Computed values

VNi9Cu2 intermetallic (space group P4/mmm, #123); DFT (r2SCAN); nearest neighbours (Ni–Ni) 2.46 Å; nearest neighbours (V–Ni) 2.46 Å; nearest neighbours (Ni–Cu) 2.47 Å
Ni2Pd3Cu4 intermetallic (space group C2/m, #12); DFT (r2SCAN); nearest neighbours (Cu–Cu) 2.56 Å; nearest neighbours (Ni–Cu) 2.56 Å; nearest neighbours (Ni–Pd) 2.57 Å; nearest neighbours (Pd–Cu) 2.57 Å
lanthanum cobalt silicide LaCo4Si (space group Cmmm, #65); DFT (r2SCAN); nearest neighbours (Co–Co) 2.43 Å; nearest neighbours (Co–Si) 2.53 Å; nearest neighbours (La–Co) 2.76 Å
Ca2ThSi8O20 (space group I422, #97); DFT (r2SCAN); nearest neighbours (Si–O) 1.59 Å; nearest neighbours (Ca–O) 2.33 Å; nearest neighbours (Th–O) 2.41 Å
PdVS2 (space group R3m); DFT (r2SCAN); nearest neighbours (V–S) 2.33 Å; nearest neighbours (Pd–S) 2.37 Å
NaBi3O2(AsO4)2 (space group P1, #1); DFT (r2SCAN); nearest neighbours (As–O) 1.67 Å; nearest neighbours (Bi–O) 2.13 Å; nearest neighbours (Na–O) 2.37 Å
strontium indium protactinium selenide Sr2In3PaSe6 (space group C2/m, #12); r2SCAN+rVV10; nearest neighbours (Pa–Se) 2.77 Å; nearest neighbours (Sr–Se) 3.08 Å; nearest neighbours (In–Se) 3.14 Å
IrIn3 intermetallic (space group P42/mnm, #136); DFT (r2SCAN); nearest neighbours (Ir–In) 2.65 Å
protactinium palladium silicide Pa3Pd2Si4 (space group C2/m, #12); DFT (r2SCAN); nearest neighbours (Si–Si) 2.33 Å; nearest neighbours (Pd–Si) 2.39 Å; nearest neighbours (Pa–Si) 2.97 Å
dicopper sulfide (Cu2S) (space group Pnma, #62); DFT (r2SCAN); nearest neighbours (Cu–S) 2.22 Å
RbBiMnCl6 (space group P-31c); r2SCAN+U+rVV10; nearest neighbours (Mn–Cl) 2.55 Å; nearest neighbours (Bi–Cl) 2.72 Å; nearest neighbours (Rb–Cl) 3.23 Å
Sc6Mn2Zn intermetallic (space group Immm, #71); DFT (r2SCAN); nearest neighbours (Mn–Mn) 2.47 Å; nearest neighbours (Sc–Mn) 2.66 Å; nearest neighbours (Sc–Zn) 2.88 Å
Pa2CTe2 (space group C2/m, #12); DFT (r2SCAN); nearest neighbours (Pa–C) 2.29 Å; nearest neighbours (Pa–Te) 3.14 Å
FeCrGeSe4 (space group P4122, #91); DFT (r2SCAN); nearest neighbours (Fe–Se) 2.42 Å; nearest neighbours (Cr–Se) 2.53 Å; nearest neighbours (Ge–Se) 2.64 Å
Hf3Pd5 (space group P4/mmm); DFT (r2SCAN); nearest neighbours (Hf–Pd) 2.73 Å; nearest neighbours (Pd–Pd) 2.82 Å
sodium magnesium molybdenum fluoride NaMgMoF6 (space group P-31c, #163); r2SCAN+U; nearest neighbours (Mg–F) 1.99 Å; nearest neighbours (Mo–F) 2.07 Å; nearest neighbours (Na–F) 2.31 Å
MgPtIn intermetallic (space group P-62m, #189); DFT (r2SCAN); nearest neighbours (Mg–Pt) 2.66 Å; nearest neighbours (Pt–In) 2.83 Å
titanium copper silicide Ti3Cu4Si2 (space group P-62m, #189); DFT (r2SCAN); nearest neighbours (Cu–Si) 2.32 Å; nearest neighbours (Cu–Cu) 2.43 Å; nearest neighbours (Ti–Cu) 2.53 Å
C35H30BrFN4O4 (space group P1, #1); r2SCAN+rVV10; nearest neighbours (C–Br) 1.89 Å
C8H6S2 (space group P21/c, #14); r2SCAN+rVV10; nearest neighbours (C–H) 1.08 Å; nearest neighbours (C–C) 1.37 Å; nearest neighbours (C–S) 1.71 Å
Ba2Sr2Mg3 (space group R-3m); DFT (r2SCAN); nearest neighbours (Sr–Mg) 3.63 Å; nearest neighbours (Ba–Mg) 3.67 Å
sodium copper gallium selenide NaCuGa2Se4 (space group I-4, #82); DFT (r2SCAN); nearest neighbours (Ga–Se) 2.42 Å; nearest neighbours (Cu–Se) 2.47 Å; nearest neighbours (Na–Se) 2.73 Å
C12H4Cl8CrN2 (space group C2/c); r2SCAN+rVV10; nearest neighbours (C–H) 1.08 Å; nearest neighbours (C–N) 1.35 Å; nearest neighbours (C–C) 1.38 Å; nearest neighbours (Cr–N) 1.63 Å; nearest neighbours (C–Cl) 1.71 Å; nearest neighbours (Cr–Cl) 2.15 Å
Li3MnSb4O12 (space group P1, #1); r2SCAN+U; nearest neighbours (Sb–O) 1.97 Å; nearest neighbours (Li–O) 1.99 Å; nearest neighbours (Mn–O) 2.06 Å
barium aluminum telluride BaAl4Te7 (space group Pmn21, #31); r2SCAN+rVV10; nearest neighbours (Al–Te) 2.58 Å; nearest neighbours (Ba–Te) 3.68 Å
YAgIn intermetallic (space group P63/mmc, #194); DFT (r2SCAN); nearest neighbours (Ag–In) 2.77 Å; nearest neighbours (Y–Ag) 3.29 Å
calcium silver copper fluoride CaAgCu2F8 (space group I-4, #82); DFT (r2SCAN); nearest neighbours (Cu–F) 1.87 Å; nearest neighbours (Ag–F) 2.20 Å; nearest neighbours (Ca–F) 2.21 Å
cesium rubidium potassium iodide CsRb3K2I6 (space group C2/m, #12); r2SCAN+rVV10; nearest neighbours (K–I) 3.54 Å; nearest neighbours (Rb–I) 3.56 Å; nearest neighbours (Cs–I) 3.72 Å
Fe2Ni5Pt5 intermetallic (space group C2/m, #12); DFT (r2SCAN); nearest neighbours (Fe–Ni) 2.52 Å; nearest neighbours (Fe–Pt) 2.55 Å; nearest neighbours (Ni–Ni) 2.59 Å; nearest neighbours (Ni–Pt) 2.60 Å
LaSbSe (space group P4/nmm, #129); r2SCAN+rVV10; nearest neighbours (Sb–Sb) 3.01 Å; nearest neighbours (La–Se) 3.07 Å
barium lanthanum sulfide BaLa3S4 (space group P63/mmc, #194); r2SCAN+rVV10; nearest neighbours (La–S) 2.93 Å; nearest neighbours (Ba–S) 3.14 Å
SrLa4 intermetallic (space group I4/mmm, #139); DFT (r2SCAN); nearest neighbours (La–La) 3.75 Å; nearest neighbours (Sr–Sr) 3.86 Å